SiH<sub>3</sub>-OH + OH⁻ in water (Si-O bond cleavage), 3 extra explicit H2O, [etchant] = 1 M, associative pathway
functional: ωB97M-V/SMD//B3LYP-D4
remark: this method missed its lab check
Gibbs free energy barrier at 25 °C (largest rise from the reactants or any preceding minimum): 50.4 kJ mol⁻¹
log₁₀(k<sub>TST</sub>/s⁻¹) per bond (25 °C, [etchant] = 1 M): 4.0
base-10 logarithm of the second-order rate constant per bond in L/(mol·s) from the Eyring equation at 25 °C and infinite dilution: 5.9

the aqueous cleavage of the Si-Si bond of SiHF-Si on an edge of a ten-atom cage cut from silicon and capped with H, as on a (100) face (a cluster model of silicon) by HF with H3O⁺, 3 further explicit waters, etchant at 1 mol/L, its parts already together, an alternative to the lowest path found, associative path
functional: ωB97M-V/C-PCM//B3LYP-D4
remark: this method missed its lab check; the vibrations don't confirm a saddle
Gibbs free energy barrier at 25 °C (largest rise from the reactants or any preceding minimum): 141.1 kJ mol⁻¹

aqueous cleavage of the Si-O bond of Si-OH at a corner of the cube Si8O12, whose other corners bear H (a cluster model of SiO2) by water (helped by H3PO4), 3 extra explicit H2O, [etchant] = 1 M, associative pathway
functional: ωB97M-V/SMD//B3LYP-D4
remark: this method missed its lab check
Gibbs free energy barrier at 25 °C (largest rise from the reactants or any preceding minimum): 85.8 kJ mol⁻¹
log₁₀(k<sub>TST</sub>/s⁻¹) per bond (25 °C, [etchant] = 1 M): -2.2
base-10 logarithm of the second-order rate constant per bond in L/(mol·s) from the Eyring equation at 25 °C and infinite dilution: -2.2

Hf-O bond scission in HfF<sub>3</sub>-OSi(OH)<sub>3</sub> (Hf silicate cluster model) by aqueous HF in the presence of H<sub>3</sub>O⁺, 3 further explicit waters, etchant at 1 mol/L, its parts already together, a second alternative to the lowest path found, a path on which the metal first binds the new group
functional: LC-ωPBE-D3(BJ)/SMD//B3LYP-D4
remark: this method missed its lab check; the metal has fewer neighbors than in many solids, so may react far more easily than its film; the metal may hold too few waters; ωB97M-V's barriers on metals are below measured ones; forms with a further bridge, which can be much lower, were left out
Gibbs free energy barrier at 25 °C (largest rise from the reactants or any preceding minimum): 38.7 kJ mol⁻¹

Si-N bond breaking by H2O (aqueous, Si3N4 cluster model Si(NH<sub>2</sub>)<sub>3</sub>-NH<sub>2</sub>), 1 further explicit water, in pure water, an alternative to the lowest path found, associative path
functional: DLPNO-CCSD(T)/CBS//B3LYP-D4 plus ωB97M-V/SMD solvation
remark: this method missed its lab check; ωB97M-V's Si-N barriers are far below those from measured etch rates
Gibbs free energy barrier at 25 °C (largest rise from the reactants or any preceding minimum): 100.9 kJ mol⁻¹

HF-promoted Si–N hydrolysis of the silicon nitride model cluster Si(OH)<sub>3</sub>-NHSiH<sub>3</sub> in water, 3 extra explicit H2O, [etchant] = 1 M, associative pathway
functional: ωB97M-V/SMD//B3LYP-D4
remark: this method missed its lab check; another of the molecules may react from a side branch more easily; ωB97M-V's Si-N barriers are far below those from measured etch rates
Gibbs free energy barrier at 25 °C (largest rise from the reactants or any preceding minimum): 49.4 kJ mol⁻¹
log₁₀(k<sub>TST</sub>/s⁻¹) per bond (25 °C, [etchant] = 1 M): 4.1

F⁻-induced Zr–O bond scission in the ZrO<sub>2</sub> model cluster Zr(OH)<sub>3</sub>-OZr(OH)<sub>3</sub> in water, 6 addl. explicit H2O, 1 M etchant, alt. path (not lowest found), ligand association at the metal first
functional: ωB97M-V/SMD//B3LYP-D4
remark: this method missed its lab check; the metal has fewer neighbors than in many solids, so may react far more easily than its film; the metal may hold too few waters; ωB97M-V's barriers on metals are below measured ones; forms with a further bridge, which can be much lower, were left out
Gibbs free energy barrier at 25 °C (largest rise from the reactants or any preceding minimum): 61.2 kJ mol⁻¹

Si-O hydrolysis step in acidic wet etching of low-k OSG (modeled by the Si(CH<sub>3</sub>)F<sub>2</sub>-OSiH<sub>3</sub> cluster) with aqueous H<sub>3</sub>O⁺, 3 added explicit waters, c(etchant) = 1 mol/L, associative path instead of the lowest path located
functional: LC-ωPBE-D3(BJ)/SMD//B3LYP-D4
remark: this method missed its lab check; probably too high, as the hydronium must stay beside the bond
Gibbs free energy barrier at 25 °C (largest rise from the reactants or any preceding minimum): 96.8 kJ mol⁻¹

the aqueous cleavage of the Si-O bond of Si(OH)2F-OSi(OH)3 (a cluster model of SiO2) by HF2⁻, 6 further explicit waters, etchant at 1 mol/L, associative path
functional: ωB97M-V/C-PCM//B3LYP-D4
remark: this method missed its lab check
Gibbs free energy barrier at 25 °C (largest rise from the reactants or any preceding minimum): 35.9 kJ mol⁻¹
log₁₀(k<sub>TST</sub>/s⁻¹) per bond (25 °C, [etchant] = 1 M): 6.5

aqueous cleavage of the Si-H bond of Si-H on the dimer of a nine-atom cage cut from Si(100) and capped with H (a cluster model of silicon) by OH⁻ with N(CH3)4⁺, associative mechanism, not the lowest pathway located, 3 additional explicit waters, preformed etchant complex at 1 mol/L
functional: ωB97M-V/SMD//B3LYP-D4
remark: this method missed its lab check
Gibbs free energy barrier at 25 °C (largest rise from the reactants or any preceding minimum): 67.4 kJ mol⁻¹

the aqueous cleavage of the Si-N bond of Si(CH3)(NH2)2-NHSiH3 (a cluster model of SiCN) by water (helped by NH3), 3 further explicit waters, etchant at 1 mol/L, associative path
functional: ωB97M-V/C-PCM//B3LYP-D4
remark: this method missed its lab check; ωB97M-V's Si-N barriers are far below those from measured etch rates
Gibbs free energy barrier at 25 °C (largest rise from the reactants or any preceding minimum): 86.0 kJ mol⁻¹
log₁₀(k<sub>TST</sub>/s⁻¹) per bond (25 °C, [etchant] = 1 M): -2.3

breaking of the Al-N bond in a cluster model of AlN, Al(OH)F(H<sub>2</sub>O)-NHAl(OH)<sub>2</sub>(H<sub>2</sub>O), on reaction with OH⁻ in the aqueous phase, 1 M etchant, +3 explicit H2O, hydrolytic cleavage
functional: ωB97M-V/SMD//B3LYP-D4
remark: this method missed its lab check; the metal has fewer neighbors than in many solids, so may react far more easily than its film; the metal may hold too few waters; ωB97M-V's barriers on metals are below measured ones; forms with a further bridge, which can be much lower, were left out
Gibbs free energy barrier at 25 °C (largest rise from the reactants or any preceding minimum): 46.4 kJ mol⁻¹
log₁₀(k<sub>TST</sub>/s⁻¹) per bond (25 °C, [etchant] = 1 M): 4.7

the aqueous cleavage of the Si-O bond of Si(OSiH3)F2-OSiH3 (a cluster model of SiO2) by F⁻, 2 further explicit waters, etchant at 1 mol/L, an alternative to the lowest path found, associative path
functional: ωB97M-V/SMD//B3LYP-D4
remark: this method missed its lab check; rough, as a constrained structure stands in for a saddle
Gibbs free energy barrier at 25 °C (largest rise from the reactants or any preceding minimum): 64.7 kJ mol⁻¹

the aqueous cleavage of the Si-Si bond of Si(SiH3)(OH)2-SiH3 (a cluster model of silicon) by HF2⁻, 6 further explicit waters, etchant at 1 mol/L, associative path
functional: ωB97M-V/SMD//B3LYP-D4
remark: this method missed its lab check
Gibbs free energy barrier at 25 °C (largest rise from the reactants or any preceding minimum): 57.1 kJ mol⁻¹
log₁₀(k<sub>TST</sub>/s⁻¹) per bond (25 °C, [etchant] = 1 M): 2.8
base-10 logarithm of the second-order rate constant per bond in L/(mol·s) from the Eyring equation at 25 °C and infinite dilution: 2.8

aqueous cleavage of the Si-As bond of SiH2(OH)-AsH2 (a cluster model of arsenic-doped silicon) by water (helped by NH3), 3 extra explicit H2O, [etchant] = 1 M, associative pathway
functional: PBE0-D3(BJ)/SMD//B3LYP-D4
remark: this method missed its lab check
Gibbs free energy barrier at 25 °C (largest rise from the reactants or any preceding minimum): 48.4 kJ mol⁻¹
log₁₀(k<sub>TST</sub>/s⁻¹) per bond (25 °C, [etchant] = 1 M): 4.3

the aqueous cleavage of the Si-H bond of Si(OH)3-H by water (helped by NH3), 3 further explicit waters, etchant at 1 mol/L, an alternative to the lowest path found, associative path
functional: LC-ωPBE-D3(BJ)/SMD//B3LYP-D4
remark: this method missed its lab check
Gibbs free energy barrier at 25 °C (largest rise from the reactants or any preceding minimum): 83.4 kJ mol⁻¹

breaking of the Zr-O bond in a cluster model of ZrO<sub>2</sub>, Zr(OH)F<sub>2</sub>-OZr(OH)<sub>3</sub>, on reaction with H<sub>3</sub>PO<sub>4</sub> in the aqueous phase, 3 further explicit waters, etchant at 1 mol/L, a second alternative to the lowest path found, a path on which the metal first binds the new group
functional: PBE0-D3(BJ)/SMD//B3LYP-D4
remark: this method missed its lab check; the metal has fewer neighbors than in many solids, so may react far more easily than its film; the metal may hold too few waters; ωB97M-V's barriers on metals are below measured ones; forms with a further bridge, which can be much lower, were left out
Gibbs free energy barrier at 25 °C (largest rise from the reactants or any preceding minimum): 54.4 kJ mol⁻¹

aqueous H<sub>2</sub>O<sub>2</sub> + F⁻ oxidation of the Si–C bond of Si(OH)<sub>2</sub>F–CH<sub>3</sub>, a cluster model of low-κ OSG, 3 extra waters included explicitly, relative to the preassociated etchant at 1 M, multistep oxidation path
functional: DLPNO-CCSD(T)/CBS//B3LYP-D4 plus ωB97M-V/SMD solvation
remark: this method missed its lab check
Gibbs free energy barrier at 25 °C (largest rise from the reactants or any preceding minimum): 136.4 kJ mol⁻¹
log10 k (Eyring, per bond, k in s⁻¹, 25 °C, 1 M preassociated etchant): -11.1

aqueous H<sub>2</sub>O<sub>2</sub> oxidation, with HCl participating, of the Si–Ge bond in a cluster mimicking SiGe (SiH<sub>2</sub>(OH)-GeH<sub>3</sub>), 3 extra waters included explicitly, relative to the preassociated etchant at 1 M, multistep oxidation path
functional: PBE0-D3(BJ)/SMD//B3LYP-D4
remark: this method missed its lab check; ωB97M-V's barriers for Ge and SiGe are far above those from measured etch rates
Gibbs free energy barrier at 25 °C (largest rise from the reactants or any preceding minimum): 70.3 kJ mol⁻¹
log10 k (Eyring, per bond, k in s⁻¹, 25 °C, 1 M preassociated etchant): 0.5

hydrolytic cleavage of the silicon–oxygen bond of the SiO<sub>2</sub> model compound Si(OH)<sub>2</sub>F-OSiH<sub>3</sub> by H2O in an aqueous medium, associative route in pure H₂O, 2 explicit waters in addition to the reactants
functional: DLPNO-CCSD(T)/CBS//B3LYP-D4 plus ωB97M-V/SMD solvation
remark: this method missed its lab check
Gibbs free energy barrier at 25 °C (largest rise from the reactants or any preceding minimum): 74.6 kJ mol⁻¹
per-bond log10 TST rate (rate in s⁻¹) in water alone at T = 25 °C: -0.3

the aqueous cleavage of the Si-H bond of Si(GeH3)3-H (a cluster model of SiGe) by NH2O⁻, 3 further explicit waters, etchant at 1 mol/L, associative path
functional: ωB97M-V/C-PCM//B3LYP-D4
remark: this method missed its lab check
Gibbs free energy barrier at 25 °C (largest rise from the reactants or any preceding minimum): 81.8 kJ mol⁻¹
log₁₀(k<sub>TST</sub>/s⁻¹) per bond (25 °C, [etchant] = 1 M): -1.5

aqueous cleavage of the Si-H bond of SiH(NH2)2-H (a cluster model of hydrogen-rich nitride or polysilazane) by HF, 3 extra explicit H2O, [etchant] = 1 M, associative pathway
functional: r2SCAN-D4/SMD//B3LYP-D4
remark: this method missed its lab check; probably overstates the barrier, as another protonated group would leave first
Gibbs free energy barrier at 25 °C (largest rise from the reactants or any preceding minimum): 77.3 kJ mol⁻¹
log₁₀(k<sub>TST</sub>/s⁻¹) per bond (25 °C, [etchant] = 1 M): -0.8

the aqueous cleavage of the Si-C bond of Si(OH)3-CH2SiH3 (a cluster model of SiC or SiCO) by HF, 3 further explicit waters, etchant at 1 mol/L, a second alternative to the lowest path found, direct path with no adduct
functional: ωB97M-V/C-PCM//B3LYP-D4
remark: this method missed its lab check
Gibbs free energy barrier at 25 °C (largest rise from the reactants or any preceding minimum): 168.2 kJ mol⁻¹

the aqueous cleavage of the Si-N bond of Si(NHSiH3)F2-NHSiH3 (a cluster model of silicon nitride) by H3PO4 with H3O⁺, 3 further explicit waters, etchant at 1 mol/L, its parts already together, associative path
functional: ωB97M-V/C-PCM//B3LYP-D4
remark: this method missed its lab check; ωB97M-V's Si-N barriers are far below those from measured etch rates
Gibbs free energy barrier at 25 °C (largest rise from the reactants or any preceding minimum): 52.4 kJ mol⁻¹
log10 k (Eyring, per bond, k in s⁻¹, 25 °C, 1 M preassociated etchant): 3.6